Calculated properties

1. CoCu6Pt (P-6m2, No. 187): HSE06 hybrid DFT lowest zone-center optical phonon frequency (negative if imaginary) -277.4 cm^-1
2. K2O7PbSn2Sr (P3, No. 143): SevenNet-0 (machine-learned potential) lowest zone-center optical phonon frequency (negative if imaginary) -78.15 cm^-1
3. Ga2Hf2Nb (P4/mbm, No. 127): HSE06 hybrid DFT lowest zone-center optical phonon frequency (negative if imaginary) 77.60 cm^-1
4. Cu3Se2 (R32): DFT (PBEsol) lowest zone-center optical phonon frequency (negative if imaginary) 100.5 cm^-1
5. AlCoTi2 (I4/mmm, No. 139): EAM (force field) (remark: doubtful: it relaxed to a cell whose proportions differ from the given one's by over 8%) lowest zone-center optical phonon frequency (negative if imaginary) 127.3 cm^-1
6. HgS2Se3Zn4 (R3m, No. 160): Stillinger-Weber (force field) lowest zone-center optical phonon frequency (negative if imaginary) 38.16 cm^-1
7. Nb2Ni3Co (R-3m): MACE-MPA-0 (machine-learned potential) lowest zone-center optical phonon frequency (negative if imaginary) 24.91 cm^-1
8. Fe4NiPd4 (I4/mmm, No. 139): EAM (force field) lowest zone-center optical phonon frequency (negative if imaginary) 100.3 cm^-1
9. Pb2SSe2Sn (Imm2, No. 44): PET-OMat-S (machine-learned potential) lowest zone-center optical phonon frequency (negative if imaginary) -34.43 cm^-1
10. AsRhTh (F-43m, No. 216): DFT (PBEsol) lowest zone-center optical phonon frequency (negative if imaginary) 117.5 cm^-1, double refraction (n_e − n_o) 0.000
11. Hg4MgS4Se (Imm2, No. 44): PET-MAD-S 1.6 (machine-learned potential) lowest zone-center optical phonon frequency (negative if imaginary) 17.96 cm^-1
12. In2S2Te (Immm, No. 71): WC lowest zone-center optical phonon frequency (negative if imaginary) -44.76 cm^-1
13. RuSc4 (I4/m, No. 87): PET-OMat-S (machine-learned potential) lowest zone-center optical phonon frequency (negative if imaginary) 81.04 cm^-1
14. NbO2PSr (P4/mmm, No. 123): MACE-MPA-0 (machine-learned potential) lowest zone-center optical phonon frequency (negative if imaginary) -209.3 cm^-1
15. InP2Zn2 (I4/mmm, No. 139): PET-OMAD-S (machine-learned potential) lowest zone-center optical phonon frequency (negative if imaginary) 45.07 cm^-1
16. Lu2O7TaY (Cmcm, No. 63): MACE-MPA-0 (machine-learned potential) lowest zone-center optical phonon frequency (negative if imaginary) -55.27 cm^-1